Computed values

1. hexafluoroacetylacetone (enol) adsorbed on bare Ir(111), coverage 0.98 per nm², intact: vdW-DF2 shortest O_ads–Ir_surf bond distance 2.11 angstrom
2. Sn-doped antipolar orthorhombic Pbca Hf0.5Zr0.5O2 with 12.5% of the cation sites occupied by Sn, stress-free, one quasi-random Hf14Zr14Sn4O64 cell: PBEsol (remark: not checked against measurements) smallest pseudocubic lattice constant 5.008 angstrom, second-longest pseudocubic lattice parameter 5.061 angstrom, largest of the three pseudocubic cell lengths 5.229 angstrom
3. FeSi-type PtAl: RPBE unit-cell parameter a 4.9447 angstrom; vs observed: a = 4.864 Å (FeSi type (B20))
4. dissociative electron capture by NbH to give Nb + H⁻ in the gas phase: CCSD(T)//ωB97X-D3(BJ) (remark: not checked against measurements) thermochemical threshold at 0 K 1.97 eV